Q: What does HSE06 ΔSCF on r2SCAN+rVV10 geometries give for a surface Zn atom (bonded to 2 F and O, and to I of the adsorbate; 1.3 Å below the adsorbate-free surface's top heavy atom) beside reacted SiH2I2 (split into FH2ISi (with F from the slab, with no bond to the surface) and I (on Zn)) on fluorinated wurtzite-phase ZnO(10-10) carrying 11.9 F/nm² (θ = 0.75 nm⁻²) (remark: its lab check passed, but had no case like this; the surface is metastable, as it has a lower form; other products may be lower)?
A: The Zn 2p3/2 relative binding energy (substrate line set to zero) is 0.71 eV.